Computed values

1. amorphous Al2O3 with 7.2 OH/nm², reaction O-[C4H12NSi]* + HfCl4 → O-HfCl3* + [C4H12NSi]Cl at a full inhibitor layer of bis(dimethylamino)dimethylsilane (bound by SiMe2(NMe2)2 + H* → SiC4H12N* + C2H7N; 1.8 per nm²), less one molecule per cell,, 1.11 nm² cell: r2SCAN+rVV10 (remark: an unconfirmed saddle; one patch of a glass that a learned potential made; the slab has a lower form) reacting Si-Cl distance at the transition state 2.30 Å, reacting Hf-O distance at the transition state 1.94 Å, reacting Si-O distance at the transition state 2.22 Å, reacting Hf-Cl distance at the transition state 2.69 Å
2. amorphous Si3N4 with 4.3×10¹⁴ cm⁻² NH2 and 4.3×10¹⁴ cm⁻² NH, reaction N-[C2H6ClSi]* + HfCl4 → N-HfCl3* + [C2H6ClSi]Cl at a full inhibitor layer of dichlorodimethylsilane (bound by SiMe2Cl2 + H* → SiC2H6Cl* + HCl; 2.6 per nm²), less one molecule per cell,, 1.16 nm² cell: r2SCAN+rVV10 (remark: an unconfirmed saddle; one patch of a glass that a learned potential made; the slab has a lower form) reacting Si-Cl distance at the transition state 2.94 Å, reacting Hf-N distance at the transition state 2.21 Å, reacting Si-N distance at the transition state 2.26 Å, reacting Hf-Cl distance at the transition state 2.45 Å
3. amorphous SiO2 with 4.1 OH/nm², reaction O-[C3H9Si]* + AlCl3 → O-AlCl2* + [C3H9Si]Cl at a full inhibitor layer of (dimethylamino)trimethylsilane (bound by SiMe3(NMe2) + H* → SiC3H9* + C2H7N; 2.8 per nm²), less one molecule per cell,, 1.45 nm² cell: r2SCAN+rVV10 (remark: one patch of a glass that a learned potential made; the slab has a lower form) reacting Si-Cl distance at the transition state 2.51 Å, reacting Al-O distance at the transition state 1.85 Å, reacting Si-O distance at the transition state 2.15 Å, reacting Al-Cl distance at the transition state 2.23 Å